{"formula": "3C-SiC", "sg": "F-43m", "case": "Sr on C's site, charge +4, no free-carrier scattering, 1e20 defects/cm³", "xc": "PBEsol (partly with r2SCAN force constants) + T-matrix and Boltzmann transport", "remark": "the same calculation in r2SCAN missed its lab check on dopants that give free carriers; the defect's scattering is probably a little low; from a small supercell, whose images affect the defect strongly; rough, as an atom is too loosely held to be harmonic", "loss of lattice thermal conductivity (LTC) at room temperature [%]": 67, "defect contribution to the thermal resistivity at room temperature [m K/kW]": 4.1}